Computed values

Task: estimate the r²SCAN result for BeCu₂GeTe₄ (space group I4̄).
Answer: E_form -0.21 eV per atom